Calculated properties

| compound | symmetry | system | theory | remark | result |
|---|---|---|---|---|---|
| SnPb<sub>5</sub>S<sub>3</sub>Te<sub>2</sub>Se | Cm, no. 8 | - | DFT-PBEsol | doubtful: the gap is so narrow that the bands may be inverted | electron effective mass 0.11 m_e |
| WMo5N3 | P3m1 | neutral N vacancy (site 1 of 3), 36-atom cell | DFT-PBEsol | - | density of states within about 0.4 eV of the Fermi level 0.621 states/eV per atom |
| Ca6AuZn5 | C2/m | Al substituting for Zn (next to 8 Ca), 1 in 15 | SG4 | doubtful: it includes the strain energy of another functional's geometry | substitution energy -0.03 eV |
| Ni<sub>3</sub>Au<sub>2</sub>In<sub>2</sub>(0001) slab | R-3m, no. 166 | 13.3 Å thick | HSEsol | - | theoretical band gap 0.00 eV |
| PtNi<sub>2</sub>CuAl<sub>4</sub> | Pmmm, no. 47 | iron dopant on a nickel site (Fe<sub>Ni</sub>) (site 2 of 2), 1 of 8 replaced | vdW-DF-cx | - | density of states within about 0.4 eV of the Fermi level 0.356 states/eV per atom; spin polarisation near the Fermi level 0.11 %; net spin moment of the cell 0.512 μB; largest spin moment on one atom 0.502 μB |
| Ge<sub>2</sub>STe | Pmc2<sub>1</sub>, no. 26 | - | optB88-vdW | - | theoretical band gap 0.83 eV |
| Si<sub>2</sub>Te | - | neutral silicon-on-tellurium antisite (Si<sub>Te</sub>) in a sheet, silicon-rich, 24 atoms/cell | DFT-PBEsol | - | formation energy 1.23 eV |
| MoSn<sub>5</sub>(100) slab | I4/mcm, no. 140 | 3.6 Å thick | DFT (r2SCAN) | - | mean distance to the nearest neighbour 2.773 Å; distance between the film's outermost nuclei 2.026 Å; shortest distance between two atoms 2.763 Å |
| 3R delafossite YCuO<sub>2</sub> | - | mercury dopant on a copper site (Hg<sub>Cu</sub>), 1 of 7 replaced | DFT (r2SCAN) | - | net spin moment of the cell 1 μB; largest spin moment on one atom 0.199 μB |
| Al<sub>2</sub>SSe<sub>2</sub> | Imm2, no. 44 | - | DFT (r2SCAN) | - | hole mass (harmonic mean over directions) 1.251 m_e |
| Ga<sub>2</sub>SSe<sub>2</sub> | Cm, no. 8 | - | optPBE-vdW | - | theoretical band gap 0.60 eV |
| Sc<sub>2</sub>Se<sub>3</sub> | C2/c, no. 15 | neutral vacancy on the scandium sublattice (V<sub>Sc</sub>) (site 1 of 2), selenium-rich, 30 atoms/cell | DFT (LDA) | doubtful: it includes the strain energy of another functional's geometry | formation energy 2.66 eV |